Simulation summary

Q: What does PBE with harmonic solubility and trapping give for H in Ir with 100 ppm Pd at 480 °C and −0.6 GPa (remark: positive pressure is hydrostatic tension)?
A: The log10 of the apparent solubility (Sieverts' constant) in mol/m³/Pa^0.5 is -6.51.

Task: estimate the PBE with harmonic solubility and trapping result for H in W containing 11 ppm of vacancies at 480 °C.
Answer: log10 of the apparent solubility (Sieverts' constant) in mol/m³/Pa^0.5 -2.84

Q: What does PBE with harmonic solubility and trapping give for H in Rh–100 ppm Pd at 180 °C?
A: The log10 of the apparent solubility (Sieverts' constant) in mol/m³/Pa^0.5 is -2.83.

Q: What does PBE with harmonic solubility and trapping give for H in Pd containing 1000 ppm of vacancies at 25 °C?
A: The log10 of the apparent solubility (Sieverts' constant) in mol/m³/Pa^0.5 is 3.21.

Q: What does PBE with harmonic solubility and trapping give for H in Cu–1000 ppm Ti at 275 °C?
A: The log10 of the apparent solubility (Sieverts' constant) in mol/m³/Pa^0.5 is -4.57.

Q: What does PBE with harmonic solubility and trapping give for H in Ir–200 ppm Rh at 530 °C?
A: The log10 of the apparent solubility (Sieverts' constant) in mol/m³/Pa^0.5 is -6.05.